DFT results

compound	symmetry	system	measured	method	remark	surface formation energy [J m-2]
delta-CsPbI3	Pnma	(010) surface, 4.8 Å film	-	revPBE	doubtful: it includes the strain energy of another functional's geometry	0.0
L11 PdPt(11-20) surface	R-3m, #166	8.2-Å-thick slab	-	EAM (force field)	-	2.2
zinc-blende TiC	F-43m	(110) surface, 8.4 Å film	TiC (Fm-3m): mean surface energy 1.19 J/m² (face)	SevenNet-l3i5 (machine-learned potential)	-	1.8
hcp titanium(11-20) surface	-	10.3-Å-thick slab	Ti (P63/mmc): mean surface energy 1.7 J/m²	DFT (r2SCAN)	doubtful: it includes the strain energy of another functional's geometry	2.0